DFT results

According to r2SCAN, NbCo10B3 (space group Fm-3m) has a density of electronic states at ε$_{F}$ of 0.36 per eV per atom. At the r2SCAN level, CoZrLa (space group P4/nmm) shows an orbital-resolved DOS at E$_{F}$ for La 5d (eV⁻¹ per La atom) of 0.87, an orbital-resolved DOS at E$_{F}$ for La 4f (eV⁻¹ per La atom) of 0.090, an orbital-resolved DOS at E$_{F}$ for Zr 4d (eV⁻¹ per Zr atom) of 0.75 and an orbital-resolved DOS at E$_{F}$ for Co 3d (eV⁻¹ per Co atom) of 0.51. According to HSE06, Cd$_{5}$CsCl$_{11}$ (space group C2/m) has a calculated bandgap energy of 4.45 eV. At the r2SCAN level, the 193Ir Mössbauer spectrum of Ir2PdZn8 (space group Cmmm) shows a chemical isomer shift of Ir relative to iridium metal of 0.22 mm/s. According to r2SCAN, BaLaMg2Rh (space group P4/mmm) has a shortest La–Rh bond length of 2.63 Å, a shortest Mg–Rh bond length of 2.69 Å and a shortest Ba–Mg bond length of 3.76 Å. At the r²SCAN+U level, NiBaF$_{5}$ (space group P2$_{1}$2$_{1}$2$_{1}$) shows a μ_0M_s of 0.12 T. At the r²SCAN+rVV10 shifted to the HSE06 gap level, AgSnCl6 (space group C2/m) shows a refractive index n at 55° from [100] (λ = 589 nm) of 1.81, a n at 589 nm along the indicatrix axis 34° from the crystallographic c axis of 2.04 and a n (E ∥ b, λ = 589 nm) of 2.51. At the r²SCAN+rVV10 level, AlInCu$_{2}$Te$_{4}$ (space group I-4) shows a single-crystal elastic constant C16 of 0.2 GPa.